DFT results

r2SCAN meta-GGA gives orthorhombic In3Rh4Y2 (Cmce, no. 64) a mean atomic volume of 19.5 Å3/atom. r2SCAN meta-GGA gives cubic BiH3Pu3 (Pm-3n, no. 223) a density of states at the Fermi energy including spin-orbit interaction of 0.80 per eV per atom. r2SCAN+rVV10 gives monoclinic S2SiTe3Y6 (C2/m, no. 12) a shear modulus μ of 47.5 GPa, a Young's modulus of 118 GPa, a Poisson's ratio σ of 0.24, a crystal density of 5.46 g/cm3, a bulk modulus B of 75.8 GPa and an AU of 1.0. r2SCAN meta-GGA predicts that YNb3Fe8 (P3m1) has a μ_Y of -0.35 μB. r2SCAN+rVV10 gives cubic HgK2Se (Fm-3m, no. 225) a splitting of the top two valence bands of 0.49 eV. r2SCAN+rVV10 predicts that TlAuBr3 (Cmc21) has a PDOS(EF) of thallium 6s orbitals per eV per atom of Tl of 0.002, a PDOS(EF) of thallium 6p orbitals per eV per atom of Tl of 0.004, a PDOS(EF) of gold 5d orbitals per eV per atom of Au of 0.16 and a PDOS(EF) of bromine 4p orbitals per eV per atom of Br of 0.11. r2SCAN meta-GGA gives Ag8In (I4/mmm) a (ρλ)_max (worst transport axis) of 10.8 ×10⁻¹⁶ Ω m². r2SCAN meta-GGA predicts that orthorhombic FeHf6Pt2 (Amm2, no. 38) has a lightness (L*) of 78, a CIELAB a* (+ red, − green) of 1, a CIELAB b* of 1 and a colour coordinate C* (CIELAB) of 1.